Computed values

- interstitial Si near the interface of Si4O5N2 on Si(001), 0.3 Å into the amorphous Si4O5N2 from interface 1, bonded to 1 N + 3 Si at charge +2, bonded to 1 O + 2 Si at charge -2: HSE (remark: one site in one model; the defect moves or rebonds away from this site) total spin moment in charge state -2 0.00 μ_B, nearest-neighbour distance of the Si atom (Si–O), q = -2 1.693 Å, Q(Si) from IAO analysis, charge state -2 0.15 e
- free-standing 2H-WSe2 ML with Sn at one W site and an H atom adsorbed beside it: HSE (remark: the same atoms are lower as another defect; the spin is unsure; may be a broken-symmetry spin state; such sites, shapes and spins missed their lab check) total magnetic moment (spin only) in charge state +1 0.0 μ_B
- a Si vacancy near the interface of HfO2/SiO2 on Si0.75Ge0.25(001) strained to Si, 3.1 Å into the Si0.75Ge0.25 from interface 4, the lower (001) face of Si0.75Ge0.25 against SiO2, at a site bonded to 2 Ge + 2 Si: HSE (remark: one site in one model) total spin moment in charge state -2 0.00 μ_B, minimum Si-Ge distance across the vacancy (q = -2) 2.74 Å
- nitrogen vacancy with an added hydrogen atom near the interface of Al2O3 deposited on GaN(0001), 4.1 Å into the GaN from interface 1, the Ga face, (0001), of GaN against Al2O3: HSE (remark: one site in one model) total spin moment in charge state +1 1 μ_B, nearest-neighbour distance of the H atom (H–Ga), q = +1 1.745 Å, Q(H) from IAO analysis, charge state +1 -0.14 e, largest atomic Hirshfeld spin population, on Ga, charge state +1 0.21 μ_B
- S vacancy with 2 H atoms added near the interface between amorphous Al2O3 and monolayer MoS2, 1.5 Å into the monolayer MoS2 from interface 1: HSE06+D3(BJ) (remark: one site in one model) total spin moment in charge state 0 2 μ_B, largest atomic Hirshfeld spin population, on Mo, charge state 0 0.66 μ_B
- As vacancy in the interfacial region of pseudomorphic In0.5Ga0.5P on GaAs(001), 4.9 Å into the GaAs from interface 1, at a site bonded to 4 Ga: HSE (remark: one site in one model; the defect moves or rebonds away from this site) total spin moment in charge state -3 0.00 μ_B, d_min(Ga–Ga) across the vacancy, q = -3 2.42 Å
- O vacancy near the interface between amorphous Al2O3 and monolayer WSe2, Al2O3 on top, 2.1 Å into the amorphous Al2O3 from interface 1, at a site bonded to 3 Al: HSE06+D3(BJ) (remark: one site in one model) total spin moment in charge state 0 0.00 μ_B, d_min(Al–Al) across the vacancy, q = 0 2.51 Å
- N on O's site with added H near the interface of amorphous SiO2 on amorphous InGaZnO4, 6.5 Å into the amorphous InGaZnO4 from interface 1: HSE (remark: one site in one model) total spin moment in charge state +1 1 μ_B, largest atomic Hirshfeld spin population, on N, charge state +1 0.79 μ_B
- one Cl guest atom on suspended monolayer graphene with a V2 vacancy in which the 4 rim carbons are replaced by N, at the transition state for passing through: r2SCAN+rVV10 (remark: the spin state depends on the k-mesh) magnetic moment from the integrated net spin density 1 μ_B
- an O vacancy near the interface of amorphous Al2O3 on amorphous SiO2, 3.2 Å into the amorphous Al2O3 from interface 2, at a site bonded to 3 Al: HSE (remark: one site in one model) total spin moment in charge state +2 0.00 μ_B, d_min(Al–Al) across the vacancy, q = +2 3.33 Å
- Si dangling bond (backed by two Si and one O) with Al in place of the Si near the interface of SiO2 on Si0.75Ge0.25(001) strained to Si, 0.8 Å into the Si0.75Ge0.25 from interface 2: HSE (remark: one site in one model) total spin moment in charge state 0 0.00 μ_B, nearest-neighbour distance of the Al atom (Al–O), q = 0 1.685 Å, Q(Al) from IAO analysis, charge state 0 0.76 e
- interstitial O near the interface of amorphous HfO2 on amorphous InGaZnO4, 0.8 Å into the amorphous InGaZnO4 from interface 2, bonded to 1 Hf + 1 In + 1 O at charge +1, bonded to 1 Ga + 2 Hf at charge -2: HSE (remark: one site in one model) total spin moment in charge state +1 1 μ_B, O–O bond length, the shortest bond of the O atom, in charge state +1 1.291 Å, Q(O) from IAO analysis, charge state +1 -0.19 e, largest atomic Hirshfeld spin population, on O, charge state +1 0.46 μ_B
- one NO molecule on free-standing graphene with a six-atom hole (one ring) whose 6 rim atoms are replaced by O, at the transition state for passing through: RPBE-D3(0) on r2SCAN+rVV10 geometries magnetic moment from the integrated net spin density 1 μ_B
- an O vacancy with added H near the interface of amorphous La2O3 on amorphous SiO2, 0.5 Å into the amorphous La2O3 from interface 1: HSE (remark: one site in one model) total spin moment in charge state -1 0.00 μ_B, nearest-neighbour distance of the H atom (H–La), q = -1 2.340 Å, Q(H) from IAO analysis, charge state -1 -0.26 e
- one F guest atom on suspended monolayer graphene with a V2 vacancy in which the 4 rim carbons are replaced by N, at the transition state for passing through: r2SCAN+rVV10 magnetic moment from the integrated net spin density 1 μ_B
- Al vacancy near the SiO2/Al0.25Ga0.75N interface, polar faces of Al0.25Ga0.75N, 5.8 Å into the Al0.25Ga0.75N from interface 1, the metal face, (0001), of Al0.25Ga0.75N against SiO2, at a site bonded to 4 N: HSE (remark: one site in one model; a broken-symmetry spin state) total spin moment in charge state +1 0.00 μ_B, d_min(N–N) across the vacancy, q = +1 3.50 Å, largest atomic Hirshfeld spin population, on N, charge state +1 -0.76 μ_B
- Zr replacing Al near the interface of an amorphous ZrO2 layer on amorphous Al2O3, 1.0 Å into the amorphous Al2O3 from interface 1, at a site bonded to 5 O: HSE (remark: one site in one model) total spin moment in charge state 0 1 μ_B, nearest-neighbour distance of the Zr atom (Zr–O), q = 0 2.009 Å, Q(Zr) from IAO analysis, charge state 0 1.48 e, largest atomic Hirshfeld spin population, on Zr, charge state 0 0.37 μ_B
- germanium vacancy (V_Ge) in the vicinity of the Ge(001)-HfO2 interface, 3.2 Å into the Ge from interface 1, the upper (001) face of Ge against HfO2, at a site bonded to 4 Ge: HSE (remark: one site in one model) total spin moment in charge state +4 0.00 μ_B, d_min(Ge–Ge) across the vacancy, q = +4 3.59 Å
- V_O–H pair near the monoclinic HfO2(001)/amorphous SiO2 heterointerface, 0.5 Å into the monoclinic HfO2 from interface 2: HSE (remark: one site in one model; the passivant doesn't stay bonded at the defect; its depth differs with its charge) total spin moment in charge state +2 1 μ_B, nearest-neighbour distance of the H atom (H–O), q = +2 0.964 Å, Q(H) from IAO analysis, charge state +2 0.44 e, largest atomic Hirshfeld spin population, on Si, charge state +2 0.69 μ_B
- O_i near the SiO2/Si0.5Ge0.5(001) interface, Si0.5Ge0.5 strained to Si, 0.9 Å into the Si0.5Ge0.5 from interface 2, bonded to 1 Ge + 1 Si at charge 0, bonded to 2 Si at charge -2: HSE (remark: one site in one model) total spin moment in charge state 0 0.00 μ_B, nearest-neighbour distance of the O atom (O–Si), q = 0 1.596 Å, Q(O) from IAO analysis, charge state 0 -0.88 e
- one N atom on free-standing monolayer h-BN with a four-atom hole (one N and its three neighbours) whose 6 rim atoms each carry one H, where it lands: HSE06-D3(BJ) on r2SCAN+rVV10 geometries (remark: bonds of the sheet break open) magnetic moment from the integrated net spin density 1 μ_B, computed zone-center energy gap in a periodic sheet of 74 atoms 2.73 eV
- Os replacing one Pd atom in isolated 1L pentagonal PdSe2: HSE (remark: such sites, shapes and spins missed their lab check) total magnetic moment (spin only) in charge state -1 1 μ_B, nearest-neighbor distance of the Os atom (to Se) in the -1 charge state 2.42 Å, Bader charge on Os (q = -1) 0.32 e
- near-interface oxygen vacancy in the a-Al2O3/ZnO(11-20) stack, 3.8 Å into the ZnO from interface 1, at a site bonded to 4 Zn: HSE (remark: one site in one model) total spin moment in charge state +1 1 μ_B, d_min(Zn–Zn) across the vacancy, q = +1 3.34 Å, largest atomic Hirshfeld spin population, on Zn, charge state +1 0.17 μ_B
- Pd interstitial inside the layer of free-standing monolayer 2H-MoSe2: HSE (remark: the same atoms are lower as another defect; such sites, shapes and spins missed their lab check) total magnetic moment (spin only) in charge state +2 0.0 μ_B, nearest-neighbor distance of the Pd atom (to Se) in the +2 charge state 2.38 Å, Bader charge on Pd (q = +2) -0.15 e, total magnetic moment (spin only) in charge state +1 1 μ_B, nearest-neighbor distance of the Pd atom (to Se) in the +1 charge state 2.38 Å, Bader charge on Pd (q = +1) -0.14 e